one fluorine atom on free-standing single-layer hexagonal BN containing a single nitrogen vacancy, the relaxed defect's two sides differ, and one is called the upper, where it lands from above | r2SCAN+rVV10 | z coordinate above the sheet's mid-plane 1.69 Å | net Bader charge of fluorine -0.86 e | atomic magnetic moment of F, integrated over the PAW sphere 0.00 μB | nearest-neighbor distance from guest F to sheet B 1.36 Å | maximum displacement d_max of any atom in the sheet 0.88 Å | net spin moment 0.00 μB
single Ca atom on S-deficient freestanding monolayer 1T-TiS₂, one S atom removed from the top surface, where it lands from below | r2SCAN+rVV10 (remark: this method missed its lab check) | signed height from the midplane of the layer, positive above -2.96 Å
single Sc atom on freestanding monolayer 1H-WSe₂ with an O_Se substitutional defect in the upper face, where it lands from above | r2SCAN+rVV10 (remark: this method missed its lab check) | signed height from the midplane of the layer, positive above 2.31 Å
single Cd atom on free-standing ML h-BN with an N-rich 5-7 tilt grain boundary (N-N bonds, misorientation 21.8°), where it lands from above | r2SCAN+rVV10 (remark: this method missed its lab check) | signed height from the midplane of the layer, positive above 3.15 Å